Calculated properties

SCAN+rVV10 predicts that InRbCs2F6 (R-3) has a mean atomic volume of 20.5 Å³ per atom.
hybrid DFT (HSE06) gives ZnCuPtSr (R3m) (remark: without LO-TO splitting) a highest phonon wavenumber at q = 0 (without LO–TO splitting) of 209 cm⁻¹.
HSEsol predicts that B20 NiSi (-3% (001) biaxial strain) has a N(E) within ~0.2 eV of E_F of 0.160 states/eV per atom, a strain energy of 7.419 meV/atom and an average of the two in-plane principal stresses (tension taken as positive) of -4.848 GPa.
DFT (r2SCAN) predicts that PbTi2 (Cmcm) has a lattice constant a of 3.638 Å, a cell length b of 13.91 Å, a cell length c of 4.520 Å, a crystal density of 8.800 g/cm³ and an average nearest-neighbor distance ⟨d_NN⟩ of 2.890 Å.
SOGGA gives Sn2Zr (Cmcm) a mean atomic volume of 22.1 Å³ per atom.
DFT (r2SCAN) gives HfTi2O6 (C2) (remark: doubtful: two programs disagree under PBEsol) a heat of formation of -3.40 eV atom⁻¹.
OFR2 gives TiBa2GeO6 (Fm-3m) (constrained to the Sr2TiGeO6 lattice) a calculated E_g of 3.08 eV.
DFT (PBEsol) gives Ta2BaO6 (P4/mmm) a heat of formation of -3.06 eV atom⁻¹.
PET-OMat-S (machine-learned potential) gives NaRhS2 (P-3m1) a Voigt–Reuss–Hill shear modulus of 34.32 GPa, a VRH Young's modulus of 88.10 GPa, an elastic tensor component C11 of 143.1 GPa, an elastic tensor component C12 of 51.29 GPa, an elastic tensor component C13 of 37.45 GPa and an elastic tensor component C33 of 90.92 GPa.
DFT (r2SCAN) predicts that Rb2HfIBr5 (I4mm) (+0.75% shear strain between [110] and [001]) (remark: without LO-TO splitting) has a highest phonon wavenumber at q = 0 (without LO–TO splitting) of 200 cm⁻¹.
DFT (PBEsol) predicts that Sr2CoZnO2Se2 (P3m1) (remark: not the ground state) has an elastic tensor component C44 of 31.82 GPa, a ν (Hill average) of 0.294, a v_L (polycrystal) of 4.406 km s⁻¹, an isotropic aggregate V_S of 2.382 km s⁻¹ and an elastic Debye temperature θ_D of 293.4 K.
DFT (r2SCAN) gives Y3Zn2CdIn6 (C2/m) a mean nearest-neighbour (NN) distance of zinc for a coordination number of 12 of 3.181 Å and a mean nearest-neighbour (NN) distance of cadmium for a coordination number of 12 of 3.202 Å.